HISS gives tetragonal UCo5Si3 (P4/mmm, no. 123) (+1.5% biaxial strain in the (001) plane) a calculated electronic band gap of 0.00 eV.

DFT (PBEsol) gives Sr2Bi2S7 (Imma) (at 4 GPa) a volume per atom of 24.0 Å3/atom.

MACE-MPA-0 (machine-learned potential) gives orthorhombic Ca2LaPt2PdGa3 (Amm2, no. 38) (at 9 GPa) a volume per atom of 19.0 Å3/atom.

OFR2 predicts that tetragonal Y2TiIrSi2 (P-4m2, no. 115) has a magnetic moment per atom of 0.20 Bohr magnetons per atom.